DFT results

compound & symmetry & system & functional & remark & result \\
\hline
InB$_{4}$P$_{3}$N$_{2}$ & R3m, no. 160 & - & r²SCAN+rVV10 & - & D$_{calc}$ 4.152 g cm⁻³; mean distance to the closest neighbouring atom 1.815 Å; unit-cell edge length a 2.899 Å; unit cell dimension c 45.98 Å; mean first-shell distance at the N site 1.714 Å \\
SrN$_{6}$ & P2$_{1}$/m, no. 11 & +1.5% uniaxial strain along [100] & OFR2 & - & median of the energy distribution of optical transitions 5.606 eV; strain energy 0.769 meV/atom; σ$_{uniaxial}$ (tensile > 0) 0.952 GPa \\
Fe$_{2}$PtNi$_{3}$ & P4/mmm, no. 123 & -0.8% biaxial strain in the (001) plane & PBEsol & - & atomic volume 12 Å3/atom \\
Fe3Co3PdNi5 & Pmm2 & - & PET-OMat-S (machine-learned potential) & without LO-TO splitting & highest Γ-point phonon frequency 270 cm^-1 \\